Calculated properties

We ran LDA on the (100) surface of Sc6Zr2O [C2/m] (5.8 Å film) and found that its work function is 3.55 eV.
We ran r2SCAN on Ti substituting for Sc (8-fold site) in Sc4IrCoNi2 [R-3m] (1 in 16) and found that its density of states within about 0.4 eV of the Fermi level is 0.629 states/eV per atom.
We ran HSE06 on BaSr2CaSb2O [I4mm] and found that its calculated band gap is 1.51 eV.
We ran HSE06 on the (101) surface of tetragonal NiPt4V5 [P4/mmm] (10.5 Å thick) and found that its work function is 4.35 eV.
We ran r2SCAN on Ti3Si5Ge [C2] and found that its mean distance from Si to its 10 nearest neighbours is 2.675 Å and its mean distance from Ge to its 10 nearest neighbours is 2.688 Å.
When monoclinic Ga5InPt10 [P2/m] is calculated with PBEsol, the formation energy is -0.53 eV/atom.
When the (110) surface of cubic CrRb3H6 [Fm-3m] (6.2 Å thick) is calculated with HSE06, the calculated band gap is 3.45 eV.
We ran LDA on the (100) surface of tetragonal UAsTe [P4/nmm] (10.2 Å thick) and found that its density of states within about 0.2 eV of the Fermi level is 2.612 states/eV per atom, its spin polarisation near the Fermi level is 92.26 % and its largest spin moment on one atom is 1.724 μB.
We ran PBEsol+DMFT on Sr2LaMn2O7 [I4/mmm] and found that its largest lasting moment of a d shell in the paramagnet is 3.388 μB and its largest instantaneous moment of a d shell is 3.563 μB.
We ran r2SCAN on the (111) surface of cubic Ni6BSn2 [Fm-3m] (13.0 Å thick) and found that its work function is 4.79 eV.
We ran r2SCAN on a neutral missing P atom (VP) (site 3 of 6) in monoclinic Ga3In4P6As [Cm] (42-atom host supercell, chemical potentials taken from the elemental phases) and found that its formation energy is 3.60 eV.
We ran HSE06 on Cu2ZnSiO4 [C2/m] and found that its shortest distance between two atoms is 1.756 Å.
We ran PBEsol on neutral antisite Sc on the Cu sublattice (ScCu) in tetragonal CuPdSc2 [P4/mmm] (32-atom simulation cell) and found that its density of states within about 0.4 eV of the Fermi level is 0.865 states/eV per atom.
We ran OFR2 on a neutral Ti-on-Mo antisite (site 1 of 4) in TiNbMo6 [Amm2] (32-atom cell, from the pure elements) (remark: doubtful: it includes the strain energy of another functional's geometry) and found that its formation energy is -0.02 eV.
We ran PBEsol on monoclinic PtCo5Rh2Ru2 [C2/m] and found that its density is 12.18 g/cm³, its mean distance to the nearest neighbour is 2.545 Å, its lattice constant a is 8.428 Å, its lattice constant b is 2.606 Å, its lattice constant c is 11.36 Å and its β of the conventional cell is 101.3 °.
We ran LDA on S substituting for O (next to 2 Al and 2 Ga) in CuGa3Al2O8 [Imm2] (1 in 16) (remark: doubtful: it includes the strain energy of another functional's geometry) and found that its substitution energy is 3.68 eV.